methylated a-SiO$_2$ (SiOCH model) with 2.8 Si-CH$_3$ and 1.4 OH per nm², tricarbonyl(trimethylenemethane)ruthenium adsorbed on a full inhibitor layer of butyl(dimethylamino)dimethylsilane (bound by SiMe2(nBu)(NMe2) + H* → SiC6H15* + C2H7N; 0.7 per nm²), simulation cell cross-section 1.45 nm²; transition-state theory on rev-vdW-DF2//r²SCAN+rVV10 (remark: not checked against measurements; one patch of a glass that a learned potential made; the slab may have a lower form; with estimated vibrations); log10 of the first-order rate constant for molecular desorption in s⁻¹ at 150 °C: 12.6